Mg2Zn3S5 in Imm2 by SevenNet-0+D3(BJ) (machine-learned potential) -> ΔE_f -1.1 eV atom⁻¹
MnTiCl6 in R-3 by PBE0 -> calculated band gap 3.5 eV
Mg6CdAl in P4/mmm by PBEsol+D3(BJ) -> calculated band gap 0.0 eV
Ni2Fe3Mo5 in No. 8, at 10 GPa by r2SCAN+rVV10 -> calculated band gap 0.0 eV
Sc4BSb2 in No. 139 by LDA -> near-Fermi-level density of states (DOS, window half-width ≈ 0.2 eV) 0.705 states/eV per atom
Ga2Y6N in No. 225 by r2SCAN -> near-Fermi-level density of states (DOS, window half-width ≈ 0.2 eV) 0.743 states/eV per atom, Hill-averaged shear modulus G_H 43.27 GPa, isotropic Young's modulus in the Voigt–Reuss–Hill (VRH) scheme 106.3 GPa, C11 115.2 GPa, C12 40.18 GPa, C44 47.61 GPa
LiClF6 in No. 148 by LDA (remark: doubtful: it relaxed to a cell whose proportions differ from the given one's by over 8%) -> ΔE_f -1.4 eV atom⁻¹
Mn6Ga2C in Fm-3m by optPBE-vdW -> ΔE_f -0.1 eV atom⁻¹
ZrSn3S7Se in R3m by MACE-MPA-0 (machine-learned potential) -> ΔE_f -0.6 eV atom⁻¹
Pd2Li in No. 227 by PBEsol (remark: without LO-TO splitting) -> highest optical phonon frequency at Γ 329 cm^-1
ZrNAt in No. 59 by PET-MAD-S 1.6+D3(BJ) (machine-learned potential) -> frequency of the lowest Γ-point optical mode (negative values denote imaginary frequencies) 29.21 cm^-1
SnTaBa2O6 in No. 123 by SOGGA -> near-Fermi-level density of states (DOS, window half-width ≈ 0.2 eV) 0.104 states/eV per atom